Simulation summary

According to r2SCAN meta-GGA, monoclinic K2AuCuTe2 (C2/m) has a conduction-band effective mass of 0.35 m_0.

At the DFT-LDA level, triclinic C6H12O6Re2S2 (P-1) (remark: doubtful) shows a conduction-band effective mass of 4.65 m_0.

According to r2SCAN meta-GGA, In2Al4As3P3 (P3m1) (+1.5% biaxial strain in the (0001) plane, other dimensions held) has a conduction-band effective mass of 0.36 m_0.

At the r2SCAN meta-GGA level, orthorhombic Ga6P4SbAs (C222) shows a conduction-band effective mass of 0.14 m_0.